First-principles data

We ran r²SCAN on OsTc3N2 [P3m1] and found that its density is 12.70 g/cm³, its cohesive energy is 6.05 eV/atom and its states at Fermi level is 0.716 per eV per atom.

When LuCuO₃ [Pnma] is calculated with r²SCAN+U+rVV10, the density is 9.18 g/cm³ and the energy above competing phases is 59 meV/atom.

When NaLaThRuAsO₂Te [P4/nmm] is calculated with r²SCAN, the density is 7.51 g/cm³, the cohesive energy is 5.74 eV/atom and the states at Fermi level is 0.242 per eV per atom.

We ran r²SCAN on ZnBeTe₂ [Pna2₁] and found that its density is 5.38 g/cm³, its energy above competing phases is 11 meV/atom and its cohesive energy is 2.96 eV/atom.

When FeB (Pnma) is measured, the density is 6.75 g/cm³. We ran r²SCAN on iron monoboride [P6̄m2] and found that its density is 6.89 g/cm³, its cohesive energy is 5.36 eV/atom and its states at Fermi level is 0.337 per eV per atom.

We ran r²SCAN+U on LaCrTeO6 [P-31c] and found that its density is 5.70 g/cm³ and its energy above competing phases is -32 meV/atom.

We ran r²SCAN+rVV10 on BaIn₂Bi [Cmcm] and found that its density is 7.06 g/cm³, its energy above competing phases is 50 meV/atom, its cohesive energy is 3.10 eV/atom and its states at Fermi level is 0.39 per eV per atom.

We ran r²SCAN on BaCu₉Au₄ [I4/mcm] and found that its density is 11.27 g/cm³, its energy above competing phases is 42 meV/atom, its cohesive energy is 3.78 eV/atom and its states at Fermi level is 0.30 per eV per atom.

When NaTaO₂ [P6₃/mmc] is calculated with r²SCAN, the density is 9.07 g/cm³, the energy above competing phases is 15 meV/atom and the cohesive energy is 6.10 eV/atom.

We ran r²SCAN+rVV10 on MoB₂S₄ [R3m] and found that its density is 3.75 g/cm³, its energy above competing phases is 13 meV/atom and its cohesive energy is 5.11 eV/atom.

When Cu₂TiTe₃ [C222] is calculated with r²SCAN+rVV10, the density is 5.96 g/cm³ and the cohesive energy is 3.87 eV/atom.

We ran r²SCAN on LaMg₇Al₅ [Imm2] and found that its density is 2.71 g/cm³, its energy above competing phases is 26 meV/atom, its cohesive energy is 2.73 eV/atom and its states at Fermi level is 0.40 per eV per atom.

We ran r²SCAN on MgTa2Se4 [Pnnm] and found that its density is 8.13 g/cm³, its energy above competing phases is 29 meV/atom and its cohesive energy is 5.00 eV/atom.

When Sr₃MoO₆ [P1] is calculated with r²SCAN, the density is 5.31 g/cm³, the energy above competing phases is -19 meV/atom and the cohesive energy is 5.68 eV/atom.

When Cu2GaBS4 [Pna21] is calculated with r²SCAN, the density is 4.29 g/cm³, the energy above competing phases is 9 meV/atom and the cohesive energy is 4.15 eV/atom.

When Tb₄CoFeAlCrO₁₂ [P1̄] is calculated with r²SCAN+rVV10, the density is 7.98 g/cm³ and the energy above competing phases is 9 meV/atom.

We ran GGA-PBEsol on Ca₅Sm₂Rh [P2₁/m] and found that its density is 3.48 g/cm³ and its states at Fermi level is 1.27 per eV per atom.

We ran r²SCAN on YMgCo₄ [F4̄3m] and found that its density is 6.70 g/cm³, its energy above competing phases is 24 meV/atom, its cohesive energy is 4.19 eV/atom and its states at Fermi level is 1.08 per eV per atom.

When KTlTa₂O₆ [Fm3̄m] is calculated with r²SCAN, the density is 8.97 g/cm³, the energy above competing phases is 52 meV/atom and the cohesive energy is 6.24 eV/atom.

We ran r²SCAN on CoNi₄Pd₄ [I4/mmm] and found that its density is 10.37 g/cm³, its cohesive energy is 4.38 eV/atom and its states at Fermi level is 0.847 per eV per atom.

We ran r²SCAN on Gd₃ScO₆ [P2₁/c] and found that its density is 7.45 g/cm³, its energy above competing phases is 69 meV/atom and its cohesive energy is 7.01 eV/atom.

When Ag₂HgSiO₄ [Fmm2] is calculated with r²SCAN, the density is 7.34 g/cm³, the energy above competing phases is 81 meV/atom and the cohesive energy is 4.00 eV/atom.

In the lab, NbBO4 (I41/amd) shows a density of 5.27 g/cm³ (zircon type, X-ray density). When NbBO₄ [I4₁/amd] is calculated with r²SCAN+rVV10, the density is 5.25 g/cm³, the energy above competing phases is -68 meV/atom and the cohesive energy is 6.90 eV/atom.

We ran r²SCAN+rVV10 on CdAl2SnSb4 [I-4] and found that its density is 5.08 g/cm³, its energy above competing phases is 9 meV/atom and its cohesive energy is 3.07 eV/atom.